ordered Cs$_{1.5}$Li$_{1.5}$As [R$\bar{3}$m] by HSE06 hybrid DFT -> volume 34 Å³/atom